{"formula": "tetragonal AlCs2FH4", "sg": "P4/mmm, tetragonal", "xc": "SevenNet-l3i5 (machine-learned potential)", "Debye temperature from elastic constants [K]": 214.2}
{"formula": "MgZn2SSe2", "sg": "I-4m2", "case": "Sb substituting for Se, 1 in 10", "xc": "DFT-LDA", "calculated ε(lowest unoccupied) − ε(highest occupied) [eV]": 0.200}
{"formula": "FePt3", "sg": "P4/mmm", "case": "Sn substituting for Pt (site 2 of 2), 1 in 24", "xc": "r2SCAN+rVV10", "average DOS within approximately ±0.4 eV of the Fermi level [states/eV per atom]": 0.649, "spin polarization near E_F [%]": 3.18, "M_tot per cell [μ_B]": 0.365, "maximum site-projected spin moment [μ_B]": 3.625}
{"formula": "tetragonal PdPt2Zn4", "sg": "I4/mmm, tetragonal", "case": "Li dopant on a Zn site, 1 of 16 replaced", "xc": "r2SCAN meta-GGA", "average DOS within approximately ±0.4 eV of the Fermi level [states/eV per atom]": 0.264}
{"formula": "TiNbC", "sg": "R3m", "xc": "r2SCAN meta-GGA", "a [Å]": 6.136, "cell length c [Å]": 15.06}
{"formula": "HfPtNiZn", "sg": "F-43m", "case": "neutral Zn-on-Pt antisite, 32-atom cell, from the pure elements", "xc": "HSE06 hybrid DFT", "remark": "doubtful: it includes the strain energy of another functional's geometry", "E_f [eV]": 1.9}
{"formula": "L12 NbRu3", "sg": "Pm-3m, cubic", "case": "Cr dopant on a Ru site, 1 of 24 replaced", "xc": "MS-PBEl", "average DOS within approximately ±0.4 eV of the Fermi level [states/eV per atom]": 1.051, "spin polarization near E_F [%]": 0.35, "maximum site-projected spin moment [μ_B]": 2.431}
{"formula": "tetragonal BaFe2Si2", "sg": "I4/mmm, tetragonal", "case": "(101)-oriented surface, 7.6 Å thick film", "xc": "HISS", "calculated E_gap [eV]": 0.0}